First-principles data

- Cu3Ag5 [P4/mmm]: PBEsol formation enthalpy 0.04 eV per atom
- Hf7Ni6 [R-3m]: r2SCAN formation enthalpy -0.33 eV per atom
- CuAg9 [Pmmm]: PBEsol formation enthalpy 0.03 eV per atom
- Ti2Ge [I4/mcm]: HSE06 formation enthalpy -0.63 eV per atom
- GaWI6 [F-43m]: HSE06 formation enthalpy -0.11 eV per atom
- Ba2ZnAsBi [Cmc2_1]: MACE-MPA-0 (machine-learned potential) formation enthalpy -0.81 eV per atom
- Au3Pd3V2 [Fmmm]: r2SCAN+rVV10 formation enthalpy -0.18 eV per atom
- SrPbOSe2 [Pnma]: r2SCAN+rVV10 formation enthalpy -1.35 eV per atom
- Ga3V2 [P-1]: RPA@r2SCAN formation enthalpy -0.20 eV per atom
- LiBi [Pm-3m]: SevenNet-l3i5 (machine-learned potential) formation enthalpy -0.35 eV per atom
- HgGeSe [C2/m]: AM05 (remark: doubtful: it includes the strain energy of another functional's geometry) formation enthalpy -0.09 eV per atom
- Co4MnTi [F-43m]: r2SCAN (remark: doubtful: it includes the strain energy of another functional's geometry) formation enthalpy -0.21 eV per atom
- Zn3CdS2Te2 [R3m]: SevenNet-0 (machine-learned potential) formation enthalpy -0.55 eV per atom
- MoCu6O8 [Pm-3]: PBEsol formation enthalpy -0.80 eV per atom
- In2CuPdNi2 [P3m1]: PBEsol formation enthalpy -0.17 eV per atom
- Y2CoWO6 [R-3]: PBEsol formation enthalpy -2.43 eV per atom
- Co8CrW2Ti [P3m1]: MACE-MPA-0 (machine-learned potential) formation enthalpy -0.04 eV per atom
- Bi3Ca7O2 [I4/mmm]: r2SCAN formation enthalpy -1.73 eV per atom
- K2CaMnV2O8 [P-3m1]: PBEsol formation enthalpy -2.35 eV per atom
- Nb2BiScBa2O9 [Cmmm]: MACE-MPA-0 (machine-learned potential) formation enthalpy -2.70 eV per atom
- PdCoFe10 [P-1]: r2SCAN formation enthalpy -0.06 eV per atom
- Ag2Nb [Immm]: PET-OMat-S (machine-learned potential) formation enthalpy 0.29 eV per atom
- CdCuAgSiS4 [I-4]: PBEsol formation enthalpy -0.51 eV per atom
- CuAsSeTe [R-3m]: r2SCAN+D3(BJ) formation enthalpy 0.00 eV per atom
- ZnAuBa [Cmcm]: AM05 (remark: doubtful: it includes the strain energy of another functional's geometry) formation enthalpy -0.38 eV per atom
- Fe3PuB2 [P6/mmm]: AM05 (remark: doubtful) formation enthalpy -0.38 eV per atom
- IrCoSi [P4/nmm]: MACE-MPA-0 (machine-learned potential) formation enthalpy -0.44 eV per atom
- ScBN2 [Pmma]: LDA (remark: doubtful: it includes the strain energy of another functional's geometry) formation enthalpy -1.41 eV per atom
- ZrCo2P2 [P-3m1]: r2SCAN formation enthalpy -0.94 eV per atom
- AlRhSr2 [R3m]: LDA formation enthalpy -0.44 eV per atom
- Ga3Al5Sb4As4 [Cm]: PET-MAD-S 1.6 (machine-learned potential) formation enthalpy -0.19 eV per atom
- Ru3NbTaCa [I4/mmm]: PBEsol formation enthalpy -0.21 eV per atom